{"formula": "Co8Ga", "sg": "I4/mmm", "case": "(001) slab, 7.0 Å film", "xc": "SOGGA", "mean density of states in a window of roughly ±0.2 eV centred on EF [states/eV per atom]": 1.135, "spin polarisation of the electronic states near the Fermi level [%]": -69.06, "maximum local spin moment [Bohr magnetons]": 1.745}
{"formula": "La3IrNi2Sn3", "sg": "P-62m", "case": "(10-10) slab, 12.8 Å film", "xc": "MACE-MPA-0 (machine-learned potential)", "surface energy γ [J/m^2]": 1.0}
{"formula": "ZrRhAs", "sg": "F-43m", "case": "(110) surface, 4.3 Å film", "xc": "DFT-HSE06", "E_vac − E_CBM [eV]": 3.2}
{"formula": "BaCrS3", "sg": "P6_3/mmc", "case": "(10-10) slab, 22.8 Å film", "xc": "DFT-r2SCAN", "WF [eV]": 4.3}
{"formula": "Hf2FeCu", "sg": "Fm-3m", "xc": "r²SCAN+rVV10", "remark": "doubtful: it includes the strain energy of another functional's geometry", "E_form [eV per atom]": -0.1}
{"formula": "Na2MnGeO4", "sg": "Pc", "case": "neutral Na vacancy (site 1 of 2), 32-atom cell", "xc": "DFT-HSE06", "calculated largest energy gap near the Fermi level [eV]": 2.383, "calculated energy gap between occupied and unoccupied states [eV]": 0.218, "net spin magnetisation per cell [Bohr magnetons]": 19, "maximum local spin moment [Bohr magnetons]": 4.201}
{"formula": "AgHg2InS4", "sg": "Cm", "case": "(010) slab, 10.3 Å film", "xc": "DFT-PBEsol", "E_vac − E_CBM [eV]": 4.7}
{"formula": "Sr2CuZn7", "sg": "C222", "case": "point defect Li_Zn (site 4 of 5), 1 in 21", "xc": "DFT-r2SCAN", "lattice parameter along the a axis [angstrom]": 6.169, "b-axis length [angstrom]": 6.216, "c [angstrom]": 10.38, "average nearest-neighbor distance at the 5-coordinate dopant site [angstrom]": 2.664, "change in average atomic volume [%]": 0.762}